First-principles data

Calculations on the band of the antisymmetric Sn-H stretch of SnH3 bonded to Si (one mode per cell) at the reacting site after the step SnH4(g) → SnH3* + H* (at two bonded surface atoms (bare Si and bare Si)) on otherwise H-covered Si(110) (1.3 nm² cell) with r²SCAN+rVV10 (remark: not checked against measurements; the product may have lower forms) yield a per-cell infrared absorption intensity for light polarized normal to the surface of 0.5 km/mol.
With r²SCAN on r²SCAN+rVV10 geometries, we obtain for the reaction Si-Si + H2S → Si-SH + H-Si of one molecule with one Si-Si bond in hydrogenated amorphous silicon carbide (SiC:H) with 42% H (modelled as Si40C44H60) (at the bond with the lowest transition state found) (remark: barely checked against measurements; the glass is a bond-switching model; probably about 0.2 eV too low, to judge by coupled cluster on molecules) an activation energy relative to the molecule's lowest-energy state next to the bond of 1.20 eV.
With RPBE on r²SCAN geometries, we obtain for Pt on Si's site in TiSi2 (Cmcm) (the lowest of the inequivalent sites) (remark: not checked against measurements) a defect formation energy of dissolved Pt, chemical potentials fixed by bulk Pt and bulk Si of -0.98 eV.
With r²SCAN+rVV10, we obtain for the band of the wag of CH2 bonded to two C (mixed with the twist of CH2 bonded to C and N; rock of CH2 bonded to C and N; the lower in wavenumber of 2 such; one mode per cell) at the reacting site after the step O-H* + SiMe3(NC4H8) → O-SiMe2(NC4H8)* + CH4 on α-cristobalite SiO2(101) surface with 4.9 single silanol groups per nm² (computational cell 1.6 nm² in area) (remark: not checked against measurements; the product may have lower forms) a per-cell infrared absorption intensity for light polarized normal to the surface of 5.9 km/mol.
With r²SCAN ΔSCF on r²SCAN+rVV10 geometries, we obtain for a C atom (in C5HF6O2; bonded to O and 2 C; one of 2 alike) of reacted hexafluoroacetylacetone (enol) (split into C5HF6O2 (on Y) and H (on O)) on fluorinated bixbyite Y2O3(111) surface (3.1 bridging F/nm²) (surface coverage 0.52 nm⁻²) (remark: not checked against measurements; other products may be lower) an initial-state part of the C 1s shift (relative to C bonded to O and 2 C in gaseous Hhfac, a mean over 2 such atoms) of -0.48 eV.
With r²SCAN on HSE06 geometries, we obtain for a Co-on-Zr substitution (Co_Zr) in monoclinic ZrO2 (P21/c) (charge +2, spin 5/2, about C1 symmetry, nucleus: O with 1 Co at 2.18 Å and 2 Zr at 2.25 to 2.30 Å, 2.18 Å from the atom with the most spin) (remark: a lower, rearranged state exists; the ground state is unsure; in a test radical the isotropic part was over 25% off the all-electron value) an isotropic part of the ¹⁷O hyperfine tensor of -31.2 MHz and an A_dip(¹⁷O) (A∥ = A_iso + 2A_dip) of -22.3 MHz.
With transition-state theory with Eckart tunneling on ωB97M-V//ωB97X-D3(BJ), we obtain for the gas-phase formation of WOF2I2 and HF from WOF3I and HI by protonolysis (remark: this method missed its lab check on rates) a base-10 logarithm of the high-pressure-limit probability of reaction per collision at 100 °C of -12.2, a base-10 logarithm of the high-pressure-limit probability of reaction per collision at 200 °C of -10.6, a base-10 logarithm of the high-pressure-limit probability of reaction per collision at 300 °C of -9.6 and a base-10 logarithm of the high-pressure-limit probability of reaction per collision at 400 °C of -8.8.
Calculations on the recoil ejection of Si(OH) from the surface of Si0.5Ge0.5(100), with OH on each dimer's Si and H on its Ge, on alternate sides of the row (kick along the outward normal to the group Si(OH) as a whole, which has 2 Si-Ge and 1 Si-Si bonds to the surface and whose Si lies 2.13 Å below the highest atom, 1.22 nm² cell at 0 K) with r²SCAN molecular dynamics (remark: not checked against measurements) yield an estimated outward kinetic energy of the ejected Si(OH) after a recoil of 8.098 eV of 0.47 eV and an estimated outward kinetic energy of the ejected Si(OH) after a recoil of 8.617 eV of 1.01 eV.
Calculations on interstitial O near the interface of amorphous Al2O3 on bixbyite In2O3(001) (0.0 Å into the amorphous Al2O3 from interface 2, bonded to 1 Al + 1 In + 1 O at charge +2, bonded to 4 In at charge -2) with DFT-HSE06 (remark: one site in one model; shallow levels aren't counted) yield a stable charge state with the Fermi level at the valence band maximum of bixbyite In2O3 of 2 e and a lowest-energy charge state when the Fermi level lies at the conduction band edge of bixbyite In2O3 of 0.00 e.
Calculations on gaseous SiMe3F (name: fluorotrimethylsilane) with binary-encounter-Bethe (BEB) theory on G0W0 levels//ωB97X-D3(BJ) (remark: not checked against measurements) yield a total ionization cross section at an incident electron energy of 12 eV of 0.148 Å², a total ionization cross section at an incident electron energy of 15 eV of 1.00 Å², a total ionization cross section at an incident electron energy of 20 eV of 4.00 Å², a total ionization cross section at an incident electron energy of 30 eV of 8.52 Å², a total ionization cross section at an incident electron energy of 50 eV of 12.3 Å² and a total ionization cross section at an incident electron energy of 70 eV of 13.3 Å².
Calculations on gaseous CHFI2 (name: fluorodiiodomethane) with G0W0@ωB97X-D3(BJ)//ωB97X-D3(BJ) (remark: not checked against measurements) yield an E_B of occupied level 9 (numbered from the HOMO, degenerate levels grouped) of 20.8 eV, an E_B of occupied level 10 (numbered from the HOMO, degenerate levels grouped) of 22.0 eV, an E_B of occupied level 11 (numbered from the HOMO, degenerate levels grouped) of 24.4 eV and an E_B of occupied level 12 (numbered from the HOMO, degenerate levels grouped) of 38.5 eV.
Calculations on the reaction HI* → H* + I* on Rh(111) precovered with 1.3 hfac per nm² (1.57 nm² cell, hfac: hexafluoroacetylacetonate) with r²SCAN+rVV10//rev-vdW-DF2 (remark: the same calculation in rev-vdW-DF2 missed its lab check on clean surfaces' barriers; any barrier to entering the layer is left out; the saddle is mainly another motion than the bond's breaking; the slab's lower magnetic state isn't used) yield an E_a,app (from the gas-phase reactant) of -1.12 eV.
Calculations on the reaction Sb(CH3)3(g) → Sb(CH3)2* + CH3* (dissociative adsorption; Sb(CH3)2 goes to the P atom and CH3 to the Ga atom) at the two atoms of one dimer (bare Ga and bare P) on clean GaP(001)-2×4 with mixed dimers (2.36 nm² cell) with r²SCAN+rVV10 yield a Sb–P interatomic distance for the new bond in the product structure of 2.48 Å and a C–Ga interatomic distance for the new bond in the product structure of 1.99 Å.
Calculations on the •Ge≡Ge3 defect near the Al2O3/Ge(001) interface (0.6 Å into the Ge from interface 2, the lower (001) face of Ge against Al2O3, total charge 0, reaction: among the atoms of Ge• + HCl, a step that breaks O-Al, Al-Cl, O-H and Al-Cl and forms Ge-Cl, Ge-H and Al-O) with DFT-r2SCAN (remark: one path at one site in one model; not checked against measurements) yield a ΔE_IS vs. DB⁰ + HCl(g) of -1.34 eV and an E_FS − E(DB⁰) − E(HCl, gas) of 0.68 eV.
With r²SCAN-D4//ωB97X-D3(BJ), we obtain for the gas-phase protolysis Ru(OH)Cl3 + H2O → Ru(OH)2Cl2 + HCl (remark: the same calculation in ωB97M-V missed its lab check on activation energies; the saddle lies below the separated products) an activation enthalpy at 298 K relative to the separated reactants on the singlet surface of -9.8 kJ mol⁻¹.
Calculations on a near-interface O vacancy with 2 N substituted for 2 O beside it, for amorphous HfO2 on amorphous In3GaZn2O8 (depth in a-In3GaZn2O8 = 0.5 Å, relative to interface 1) with DFT-r2SCAN (remark: one site in one model; a lower structure may be missing; involves a charge at which two N have bonded as N2 or its anion; the defect moves or rebonds away from this site; not checked against measurements) yield a passivation reaction energy (exothermic negative), chemical potentials from N2 and O2 molecules, Fermi level at midgap of amorphous In3GaZn2O8 of 4.33 eV.
Calculations on an In–Fe defect pair (In_Ga–Fe_Ga) in GaN (charge 0, spin 5/2, about Cs symmetry, nucleus: Fe with 4 N at 1.95 to 1.98 Å, part of the defect and with the most spin) with DFT-HSE06 (remark: transition-metal guests' couplings missed their lab check; the orbital term is left out, and may be large) yield a ⁵⁷Fe hyperfine principal value of smallest magnitude of -15.3 MHz, a principal component of the ⁵⁷Fe hyperfine tensor (second largest in magnitude) of -15.4 MHz, a ⁵⁷Fe HFC tensor eigenvalue of greatest magnitude of -15.6 MHz and a ⁵⁷Fe Fermi contact hyperfine term due to core spin polarization of -27.3 MHz.
With DFT-r2SCAN, we obtain for a single interstitial Ru atom in a-Sc2O3 (defect charge +4, energetically preferred site of each cell, arithmetic mean over cells) (remark: this method missed its lab check; a learned potential made the glass) a minimum interatomic distance to Ru of 1.92 Å.
Calculations on a Ga atom (bonded to 4 O; to 5 O without the defect; 2.40 Å from the defect) at an O vacancy (charge +2; the missing O was bonded to 1 In and 2 Ga; nearest metals In at 2.2 Å, Ga at 2.4 Å, Ga at 3.2 Å, In at 3.7 Å and Ga at 3.8 Å) in a-In–Ga–Zn–O with cation ratio In:Ga:Zn = 3:2:1 with DFT-r2SCAN (remark: such values missed their lab check; a learned potential made the glass) yield a C_Q(⁷¹Ga) of 22.5 MHz and an electric field gradient asymmetry parameter of 0.69.
With r²SCAN+rVV10, we obtain for a wurtzite Al0.67Sc0.33N(0001) thin-film capacitor with its top and bottom Al(111) electrodes shorted together (8 cation planes thick, ordered alloy with zigzag chains of the rarer cation, fcc Al strained to fit the film, abrupt single-domain model, polarized from bottom to top, with one N vacancy in the layer of cation plane 6 from the bottom, one per 55 Å², neutral cell, planes counted from the interface that the polarization points away from) (remark: not checked against measurements; an electrode reconstructed) a polar cation–anion off-centring along the film normal in cation layer 7 of 0.56 Å and a polar cation–anion off-centring along the film normal in cation layer 8 of 0.61 Å.
With PBE0-D3(BJ) on r²SCAN+rVV10 geometries, we obtain for the reaction Si-CH3 + CH3OH → Si-OCH3 + CH4 of one molecule with one Si-CH3 bond in porous methylated silica glass (SiCOH) containing two CH3 groups per three Si (modeled by Si27C18O45H54) (attack at the Si of one SiO3C1 unit, 1.84 Å bond picked for low saddle-point energy, leaving C attached to 3 H and 1 Si at 110°, 111° and 111° to this bond) (remark: the glass is a bond-switching model) a computed E_g(Γ) before the molecule arrives of 7.70 eV, a computed HOMO–LUMO gap of the reactant-complex cell at Γ of 6.78 eV, a computed zone-centre energy gap of the cell at the reaction's saddle point of 6.66 eV and a computed supercell band gap at Γ in the product state of 7.53 eV.
With DFT-r2SCAN, we obtain for a Ga atom (bonded to 5 O; 3.81 Å from the defect) at an O vacancy (charge +2; the missing O was bonded to 3 Ga; nearest metals Ga at 1.8 Å, Ga at 2.1 Å, Ga at 2.8 Å, In at 3.1 Å and Ga at 3.5 Å) in In-Ga-O in the amorphous phase (In:Ga at. ratio 1:2) (remark: not checked against measurements; a learned potential made the glass; without the cell's charged background, about 0.2 eV higher per unit of positive charge; with the core hole its sign may differ) an initial-state Ga 1s core-level shift (CLS) from the mean Ga binding energy in the defect-free film of -0.25 eV and an initial-state Ga 1s core-level binding energy shift relative to the same atom in the defect-free structure of -0.03 eV.
Calculations on niobium interstitial in hydrogenated SiCN glass, 39 at.% hydrogen (net charge +3, Fermi energy at midgap, cell average over ground-state sites) with DFT-r2SCAN (remark: not checked against measurements; the glass is a bond-switching model; the glass settled further in some cells) yield an incorporation energy with respect to bulk Nb of 6.62 eV and a solution energy relative to a free niobium atom of 0.20 eV.
Calculations on the ligand transfer F* + AlCl(CH3)2 → Cl* + AlF(CH3)2, which hands Cl to a top Zn atom (originally bonded to 5 F; already with 1 Cl in place of as many F) on ZnF2(110) (1.65 nm² cell) with RPBE//r²SCAN+rVV10 (remark: not checked against measurements; other bonds change too; the product has a lower form) yield a reaction energy ΔE = E(separated products) − E(separated reactants) of 0.45 eV and a ΔE_des of the gaseous product of 0.36 eV.